{"formula": "rhombohedral KErTe2(10-14) on a cubic Sc2O3(110) substrate", "xc": "r2SCAN+rVV10 with HSE06 band edges", "remark": "4f levels left out", "hole barrier from KErTe2 into Sc2O3 [eV]": 3.41, "electron barrier from Sc2O3 into KErTe2 [eV]": -0.634}
{"formula": "cuprite Cu2O(110) on a half-Heusler DyNiSb(110) substrate", "xc": "r2SCAN+rVV10 with HSE06 band edges", "remark": "4f levels left out", "hole barrier from Cu2O into DyNiSb [eV]": -1.18, "electron barrier from DyNiSb into Cu2O [eV]": 0.340}
{"formula": "orthorhombic MoO3(100) on a rhombohedral NaInS2(10-14) substrate", "xc": "r2SCAN+rVV10 with HSE06 band edges", "hole barrier from MoO3 into NaInS2 [eV]": -2.72, "electron barrier from NaInS2 into MoO3 [eV]": -2.32}
{"formula": "hexagonal InN(11-20) on an orthorhombic RuP2(101) substrate", "xc": "r2SCAN+rVV10 with HSE06 band edges", "hole barrier from InN into RuP2 [eV]": -1.15, "electron barrier from RuP2 into InN [eV]": -1.51}
{"formula": "monoclinic LuTaO4(010) on a trigonal TiS2(0001) substrate", "xc": "r2SCAN+rVV10 with HSE06 band edges", "hole barrier from LuTaO4 into TiS2 [eV]": -2.77, "electron barrier from TiS2 into LuTaO4 [eV]": 2.32}
{"formula": "TiO2(101) (I4_1/amd) on a tetragonal CuGaS2(110) substrate", "xc": "r2SCAN+rVV10 with HSE06 band edges", "hole barrier from TiO2 into CuGaS2 [eV]": -2.71, "electron barrier from CuGaS2 into TiO2 [eV]": -1.31}
{"formula": "orthorhombic BaZnF4(010) on a cuprite Cu2O(110) substrate", "xc": "r2SCAN+rVV10 with HSE06 band edges", "hole barrier from BaZnF4 into Cu2O [eV]": -4.38, "electron barrier from Cu2O into BaZnF4 [eV]": 0.835}
{"formula": "rhombohedral SmSI(0001) on a tetragonal NiF2(100) substrate", "xc": "r2SCAN+rVV10 with HSE06 band edges", "remark": "4f levels left out", "hole barrier from SmSI into NiF2 [eV]": 2.70, "electron barrier from NiF2 into SmSI [eV]": -0.117}
{"formula": "tetragonal InGaAs2(100) [zincblende (110)] on a monoclinic ScNbO4(110) substrate", "xc": "r2SCAN+rVV10 with HSE06 band edges", "hole barrier from InGaAs2 into ScNbO4 [eV]": 3.68, "electron barrier from ScNbO4 into InGaAs2 [eV]": -0.893}
{"formula": "defect chalcopyrite ZnIn2Se4(001) on a cubic Si(100) substrate, lattice match 3", "xc": "r2SCAN+rVV10 with HSE06 band edges", "hole barrier from ZnIn2Se4 into Si [eV]": -0.798, "electron barrier from Si into ZnIn2Se4 [eV]": -0.0979}
{"formula": "monoclinic Ta2O5(110) on a tetragonal SnO2(100) substrate, lattice match 3", "xc": "r2SCAN+rVV10 with HSE06 band edges", "hole barrier from Ta2O5 into SnO2 [eV]": 0.708, "electron barrier from SnO2 into Ta2O5 [eV]": 2.54}
{"formula": "orthorhombic MgB7(010) on a tetragonal CuGaSe2(101) substrate", "xc": "r2SCAN+rVV10 with HSE06 band edges", "hole barrier from MgB7 into CuGaSe2 [eV]": -0.548, "electron barrier from CuGaSe2 into MgB7 [eV]": 0.241}
{"formula": "tetragonal Ga2AsP(001) [zincblende (100)] on an orthorhombic Sr2Sn(001) substrate", "xc": "r2SCAN+rVV10 with HSE06 band edges", "hole barrier from Ga2AsP into Sr2Sn [eV]": -0.751, "electron barrier from Sr2Sn into Ga2AsP [eV]": 0.482}
{"formula": "cubic BaSnO3(110) on a tetragonal InGaAs2(100) [zincblende (110)] substrate, lattice match 2", "xc": "r2SCAN+rVV10 with HSE06 band edges", "hole barrier from BaSnO3 into InGaAs2 [eV]": -3.17, "electron barrier from InGaAs2 into BaSnO3 [eV]": -1.14}
{"formula": "cubic PbTe(100) on an orthorhombic Rb2P3(001) substrate", "xc": "r2SCAN+rVV10 with HSE06 band edges", "hole barrier from PbTe into Rb2P3 [eV]": -1.14, "electron barrier from Rb2P3 into PbTe [eV]": -2.11}
{"formula": "P-3m1 Ba3MgNb2O9(11-20) on Amm2 KNbO3(010)", "xc": "r2SCAN+rVV10 with HSE06 band edges", "hole barrier from Ba3MgNb2O9 into KNbO3 [eV]": -0.0861, "electron barrier from KNbO3 into Ba3MgNb2O9 [eV]": 0.882}
{"formula": "perovskite GdGaO3(100) on a tetragonal CuGaS2(110) substrate", "xc": "r2SCAN+rVV10 with HSE06 band edges", "remark": "4f levels left out", "hole barrier from GdGaO3 into CuGaS2 [eV]": -3.01, "electron barrier from CuGaS2 into GdGaO3 [eV]": 0.634}
{"formula": "α-Bi2Ti4O11(100) on a cubic Cu3TaS4(100) substrate", "xc": "r2SCAN+rVV10 with HSE06 band edges", "hole barrier from Bi2Ti4O11 into Cu3TaS4 [eV]": -1.98, "electron barrier from Cu3TaS4 into Bi2Ti4O11 [eV]": -1.27}
{"formula": "cubic K2SiF6(110) on a tetragonal CuInS2(110) substrate", "xc": "r2SCAN+rVV10 with HSE06 band edges", "hole barrier from K2SiF6 into CuInS2 [eV]": -5.03, "electron barrier from CuInS2 into K2SiF6 [eV]": 3.99}
{"formula": "cation-ordered rock-salt Li3NbO4(110) on a cubic NbRuSb(110) substrate", "xc": "r2SCAN+rVV10 with HSE06 band edges", "hole barrier from Li3NbO4 into NbRuSb [eV]": -3.66, "electron barrier from NbRuSb into Li3NbO4 [eV]": 0.826}
{"formula": "tetragonal SrMoO4(001) on a trigonal CaCd2As2(0001) substrate", "xc": "r2SCAN+rVV10 with HSE06 band edges", "hole barrier from SrMoO4 into CaCd2As2 [eV]": -4.56, "electron barrier from CaCd2As2 into SrMoO4 [eV]": -0.287}
{"formula": "orthorhombic SrH2(100) on an orthorhombic FeP2(010) substrate", "xc": "r2SCAN+rVV10 with HSE06 band edges", "hole barrier from SrH2 into FeP2 [eV]": -0.916, "electron barrier from FeP2 into SrH2 [eV]": 1.68}
{"formula": "orthorhombic NaAlF4(010) on a rhombohedral YOF(01-12) substrate", "xc": "r2SCAN+rVV10 with HSE06 band edges", "hole barrier from NaAlF4 into YOF [eV]": -2.16, "electron barrier from YOF into NaAlF4 [eV]": 0.475}
{"formula": "cubic SrF2(110) on a cubic PtP2(100) substrate, lattice match 2", "xc": "r2SCAN+rVV10 with HSE06 band edges", "hole barrier from SrF2 into PtP2 [eV]": -4.12, "electron barrier from PtP2 into SrF2 [eV]": 3.19}
{"formula": "Fddd SrN6(001) on F-43m LiAlSi(100), fit 2", "xc": "r2SCAN+rVV10 with HSE06 band edges", "hole barrier from SrN6 into LiAlSi [eV]": -2.85, "electron barrier from LiAlSi into SrN6 [eV]": 1.60}
{"formula": "cubic BaSe(100) on a zinc-blende ZnTe(110) substrate", "xc": "r2SCAN+rVV10 with HSE06 band edges", "hole barrier from BaSe into ZnTe [eV]": -0.694, "electron barrier from ZnTe into BaSe [eV]": -0.0601}
{"formula": "cubic BeS(110) on a cubic BAs(110) substrate", "xc": "r2SCAN+rVV10 with HSE06 band edges", "hole barrier from BeS into BAs [eV]": -2.59, "electron barrier from BAs into BeS [eV]": -0.265}
{"formula": "δ-ZnCl2(010) on a cubic BaSnO3(110) substrate", "xc": "r2SCAN+rVV10 with HSE06 band edges", "hole barrier from ZnCl2 into BaSnO3 [eV]": -0.565, "electron barrier from BaSnO3 into ZnCl2 [eV]": 2.42}
{"formula": "orthorhombic SiS2(010) on a hexagonal MoSe2(0001) substrate", "xc": "r2SCAN+rVV10 with HSE06 band edges", "hole barrier from SiS2 into MoSe2 [eV]": -1.58, "electron barrier from MoSe2 into SiS2 [eV]": 0.898}
{"formula": "R3m BaTiO3(11-20) on Fd-3m Si(100), fit 4", "xc": "r2SCAN+rVV10 with HSE06 band edges", "hole barrier from BaTiO3 into Si [eV]": -3.54, "electron barrier from Si into BaTiO3 [eV]": -0.987}
{"formula": "tetragonal MgF2(101) on a 4H-CdBr2(0001) [4H polytype] substrate", "xc": "r2SCAN+rVV10 with HSE06 band edges", "hole barrier from MgF2 into CdBr2 [eV]": -2.48, "electron barrier from CdBr2 into MgF2 [eV]": 3.26}
{"formula": "orthorhombic CaZrO3(100) on a fluorite CaF2(110) substrate, lattice match 2", "xc": "r2SCAN+rVV10 with HSE06 band edges", "hole barrier from CaZrO3 into CaF2 [eV]": 2.96, "electron barrier from CaF2 into CaZrO3 [eV]": -0.900}